Calculated properties

According to PBE, chromium mononitride (CrN) (No. 194) (non-spin-polarized) has a density of 6.76 g/cm³, a cohesive energy of 5.01 eV/atom and a states at Fermi level of 1.12 per eV per atom. In experiments on CrN (NaCl type, Fm-3m), the density is 6.1 g/cm³ (X-ray density, X-ray powder diffraction). In experiments on CrN (rock-salt, Fm-3m), the cohesive energy is 5.15 eV per atom.
At the r2SCAN+U level, Mn2TiO4 (P4322) shows a formation energy of -2.59 eV per atom. In the lab, Mn2TiO4 (P4322) shows a formation enthalpy of -1750 kJ/mol (tetragonal, 298 K).
According to PBE, FeBeO4 (No. 82) has a density of 2.57 g/cm³, an energy above competing phases of 145 meV/atom and a cohesive energy of 4.89 eV/atom.
At the PBE level, rutile-type manganese difluoride shows a calculated band gap of 2.24 eV. In the lab, it shows a band gap of 9.0 eV (rutile).